1. T-phase (P42/nmc) HfO$_{2}$ (112) film with 3 layers of metal ions and vacuum on both sides, indices in the a, b, c = 3.6, 3.6, 5.2 Å setting, adsorbate-free, no symmetry breaking allowed: one-shot HSE06 on r2SCAN+rVV10 orbitals and geometries (remark: not checked against measurements; keeps its phase only while its symmetry is held; the k-mesh can miss a band edge) χ (bulk CBM, two-surface average) 0.98 eV
2. unsupported orthorhombic TiO$_{2}$(001) film (α-PbO$_{2}$ type, Pbcn, 5 cation layers), indices defined for lattice constants 4.5, 5.5, 4.9 Å, nothing adsorbed: one-shot HSE06 on r2SCAN+rVV10 orbitals and geometries (remark: not checked against measurements; one-shot gaps come out too wide in this compound; the k-mesh can miss a band edge) electron affinity E$_{vac}$ − E$_{C}$ (avg. of both sides) 3.45 eV, theoretical band gap (counting any surface states) 4.45 eV
3. slab model of the monoclinic ZrO$_{2}$ (100) surface (P21/c, free-standing, 6 cation layers), H$_{2}$O coverage of 2 per 28 Å² on each side: one-shot HSE06 on r2SCAN+rVV10 orbitals and geometries (remark: not checked against measurements; sensitive to the arrangement of H; the k-mesh can miss a band edge) χ (bulk CBM, two-surface average) 2.21 eV
4. a free-standing (101) film of 5 cation layers cut from rutile (P42/mnm) SnO2, bare: one-shot HSE06 on r2SCAN+rVV10 orbitals and geometries (remark: not checked against measurements; a one-shot gap may be too wide; the k-mesh can miss a band edge) χ (bulk CBM, two-surface average) 5.81 eV
5. slab model of the monoclinic Hf$_{0.5}$Zr$_{0.5}$O$_{2}$ (011) surface (P21/c, free-standing, 8 cation layers), Hf/Zr alternating plane by plane, ε$_{xx}$ = ε$_{yy}$ = +1.5%, unpassivated: one-shot HSE06 on r2SCAN+rVV10 orbitals and geometries (remark: not checked against measurements; the k-mesh can miss a band edge) bulk-referenced EA on the higher-vacuum-level side of the slab 1.56 eV, electron affinity measured from the bulk E$_{C}$ to the lower of the two surface vacuum levels 1.52 eV
6. free-standing (0001) film of 5 cation layers cut from layered hexagonal (P63/mmc) GaN, indices defined for lattice constants 3.3, 3.3, 4.7 Å, nothing adsorbed: HSE06 on r2SCAN+rVV10 geometries (remark: not checked against measurements; the k-mesh can miss a band edge) χ (bulk CBM, two-surface average) 2.62 eV